First-principles data

* ordered Hf₀.₂₅Zr₀.₂₅Ti₀.₅O₂ [Pmmm]: GGA-PBE (remark: doubtful: the cell and its end members may not have kept one structure) mixing enthalpy with respect to Pmmm ZrTiO₄ and Pmmm HfTiO₄ -0.479 meV per atom